Computed values

Hf3ZrO8 (Amm2), neutral Hf vacancy (site 1 of 2), 24-atom cell
functional: WC
net μ$_{spin}$ per cell: 4 μ_B
largest atomic spin magnetic moment: 0.657 μ_B

hR3-calcium disilicide(10-11) surface, 12.9 Å thick film
functional: DFT (PBE)
density of states N(E) averaged over approximately E$_F$ ± 0.2 eV: 0.413 states/eV per atom